Simulation summary

Formula	Symmetry	Functional	Result
CuGa$_3$P$_2$S$_2$	P$\bar{4}$m2	r²SCAN	ΔH$_f$ -0.60 eV per atom
Hf$_3$NbC$_4$	R$\bar{3}$m	r²SCAN	magnetic moment 0.00 μ_B/atom
NaSi$_6$N$_4$(0 1 0) surface	Cc	r²SCAN	surface energy γ 1.33 J m-2
YBiW$_2$O$_9$	C2/c	r²SCAN	shear elastic modulus 28 GPa; Young's modulus E 70 GPa
BaPbS$_4$(1 0 3) surface	I4	r²SCAN	surface energy γ 0.46 J m-2
Ag$_2$CdSnTe$_2$Se$_2$	Fmm2	r2SCAN+rVV10	B$_0$ 47 GPa
Y8Bi7Te9	P-4m2	r²SCAN	shear elastic modulus 32 GPa; Young's modulus E 81 GPa
SrZrSb	P4/nmm	r²SCAN	ΔH$_f$ -0.87 eV per atom